Within DFT (r2SCAN), YSn2Ge (P4/mmm) is found to have a N(E_F) including spin-orbit coupling of 0.50 per eV per atom.

Within DFT (r2SCAN), Mg3Pt12Cu (P4/mmm) is found to have a N(E_F) including spin-orbit coupling of 0.83 per eV per atom and an atomisation energy per atom including spin-orbit effects of 4.90 eV atom⁻¹.